Computed values

We ran r2SCAN on orthorhombic IrPtCuAl3 in No. 65 and found that its E_form is -0.77 eV per atom.

When trigonal Ba3TaTi2O9 in No. 164 is calculated with LDA (remark: doubtful: it includes the strain energy of another functional's geometry), the E_form is -3.71 eV per atom.

We ran MACE-MPA-0 (machine-learned potential) on tetragonal W3Mo3Ni2 in No. 99 and found that its E_form is 0.11 eV per atom.

We ran r2SCAN on Be4ZnTe5 in R-3m and found that its E_form is 0.06 eV per atom.

When tetragonal V8Ni in No. 139 is calculated with PBEsol, the E_form is -0.08 eV per atom.

When monoclinic Pt16BiP in No. 12 is calculated with PET-OMat-S (machine-learned potential), the E_form is 0.00 eV per atom.

When SrCu3O4 in Cmmm is calculated with PBEsol, the E_form is -1.15 eV per atom.

We ran MACE-MPA-0 (machine-learned potential) on YGeSi in Cmcm and found that its E_form is -0.59 eV per atom.

When Ca4N4ClF in C2 is calculated with r2SCAN, the E_form is -1.57 eV per atom.

We ran SevenNet-0 (machine-learned potential) on rhombohedral IrCu4Al2 in No. 166 and found that its E_form is -0.23 eV per atom.

When Ce2Ir3PdSi4 in P-4m2 is calculated with HSE06 (remark: doubtful), the E_form is -1.27 eV per atom.

When Sn6Se5S in P-62m is calculated with MACE-MPA-0 (machine-learned potential), the E_form is -0.39 eV per atom.